First-principles data

formula	case	theory	remark	log10 of the equilibrium fractional coverage by the intact molecule, ignoring reactions (250 °C)
SiO2(101) (α-cristobalite, 4.9 Si-H/nm²)	tricarbonyl(trimethylenemethane)ruthenium adsorbed, 1.63 nm² cell, gas at 10 Pa	transition-state theory on r²SCAN+rVV10	not checked against measurements	-9.7
bare W(110) slab	bis(cyclopentadienyl)dihydridomolybdenum adsorbed on a full inhibitor layer of butanethiol (bound by BuSH → C4H9* + S* + ½ H2; 2.7 per nm²), 1.48 nm² cell, gas at 10 Pa	transition-state theory on optB88-vdW//r²SCAN+rVV10	not checked against measurements; with estimated vibrations	-5.6
Cu2O(100) slab with 5.6 bridge-bonded OH per nm² (native Cu oxide model)	HfCl4 adsorbed on a full inhibitor layer of butylphosphonic acid (bound by BuPO3H2 + OH* → PC4H10O3* + H2O; 5.6 per nm²), 1.43 nm² cell, gas at 10 Pa	transition-state theory on rev-vdW-DF2//r²SCAN+rVV10	not checked against measurements; with estimated vibrations	-10.9
bare Ru(0001)	trichloro(cyclopentadienyl)hafnium adsorbed on a full inhibitor layer of acetylacetone (enol) (bound by Hacac → C5H7O2* + ½ H2; 2.5 per nm²), less one molecule per cell,, 1.57 nm² cell, gas at 10 Pa	transition-state theory on optB88-vdW//r²SCAN+rVV10	not checked against measurements; with estimated vibrations	-3.5
amorphous Si3N4 surface with 4.3 NH2 nm⁻² and 4.3 NH nm⁻²	bis(ethylcyclopentadienyl)ruthenium adsorbed on a full inhibitor layer of butanoic acid (bound by nPrCOOH + NH2* → C4H7O2* + NH3; 4.3 per nm²), less one molecule per cell,, 1.16 nm² cell, gas at 10 Pa	transition-state theory on ωB97M-V//r²SCAN+rVV10	not checked against measurements; one patch of a glass that a learned potential made; the slab has a lower form; with estimated vibrations	-6.3
amorphous HfO2 with 6.7 OH per nm², carrying the product of MoF6 → MoF5* + F* (with one of the surface's O pulled off it and onto the Mo in the product's settled form)	H2 adsorbed, 1.19 nm² cell, gas at 10 Pa	transition-state theory on r²SCAN+rVV10	not checked against measurements; one patch of a glass that a learned potential made; the precursor's own reaction is doubtful	-7.9
clean (100)-oriented TiN surface	RuO4 adsorbed on a full inhibitor layer of isopropanol (bound by iPrOH → C3H7O* + ½ H2; 5.0 per nm²), 1.78 nm² cell, gas at 10 Pa	transition-state theory on rev-vdW-DF2//r²SCAN+rVV10	not checked against measurements; with estimated vibrations	0.0
bare Cu(111) slab	tetrakis(dimethylamido)hafnium adsorbed on a full inhibitor layer of pyrrole (bound by pyrrole → C4H4N* + ½ H2; 4.0 per nm²), 1.48 nm² cell, gas at 10 Pa	transition-state theory on r²SCAN+rVV10	not checked against measurements; with estimated vibrations	-8.1